reaction CoOBr2⁺(g, rearranged) → CoOBr(g) + Br⁺(g) by ωB97M-V//ωB97X-D3(BJ) (remark: not checked against measurements; the double hybrid and the other functionals disagree; unsure, as CCSD(T) disagrees) => dissociation energy at 0 K 3.68 eV
gaseous RuI(CO)⁻, triplet, anion of: carbonyliodoruthenium by PBE0-D3(BJ)//ωB97X-D3(BJ) (remark: the singlet is spin-contaminated, so the true gap is probably about twice this) => electronic energy of the singlet relative to the triplet 0.35 eV
[Cr(H2O)6]^3+ + NH2OH <=> [Cr(NH2OH)(H2O)5]^3+ + H2O (aqueous), ligand, in any protonation state: hydroxylamine by ωB97M-V/SMD//B3LYP-D4 with 12 explicit outer waters (remark: this method missed its lab check; the method's mean absolute error on like measurements is 1.8 log units) => log10 of the binding constant at 25 °C 5.0, standard Gibbs energy of reaction at 25 °C -28.5 kJ/mol
additional O atom in a-TaC, single-cell value, strongest binding site, Ta neighbor distances 2.02/2.09/2.10/2.10 Å, w/o ZPE by PBEsol on rescaled r2SCAN geometries (remark: not checked against measurements; the glass itself settled at a site, which makes this unsure; a most stable site has a host atom moved to another place, and a lower one may have been missed; a learned potential made the glass) => solution energy at the most stable site (per atom, from triplet O2 gas) -3.44 eV
amorphous InGaZnO4 (cooled at 270 K/ps), Zn atom (bonded to 5 O; 3.88 Å from the defect) at interstitial H (charge -1; as H on metal; nearest metals Ga at 1.5 Å, Zn at 2.5 Å, In at 2.6 Å, Zn at 2.9 Å and In at 3.3 Å) by LAK on r2SCAN geometries (remark: such values missed their lab check; a learned potential made the glass; usually not the lowest form at this charge) => quadrupole coupling C_Q of ⁶⁷Zn 29.4 MHz
diamond cubic Si (Fd-3m, No. 227), sodium at an interstitial site (Na_{i}), chemical potentials referenced to the elemental phases by r2SCAN with HSE06 band edges (remark: a lower state may be missing; not checked against measurements) => formation energy with Fermi level in mid gap 1.53 eV, most stable charge with Fermi level in mid gap 1 e
PH3 on Ge(100)-(2×1) with each dimer atom capped by a single H, undissociated, 0.78 molecules/nm² by RPBE-D3//r2SCAN+rVV10 (remark: not checked against measurements) => adsorption energy (negative if bound) -0.20 eV
anatase (TiO2), complex formed by the oxygen vacancy and aluminum replacing titanium (VO–AlTi), charge +2, spin 1/2, about C1 symmetry, nucleus: Al with 5 O at 1.77 to 1.86 Å, part of the defect, 5.69 Å from the atom with the most spin by HSE06 (remark: the defect's images may have set the spin's place; the isotropic part lacks core polarization) => isotropic ²⁷Al hyperfine coupling a -0.16 MHz, axial ²⁷Al hyperfine coupling b (A∥ = a + 2b) 0.09 MHz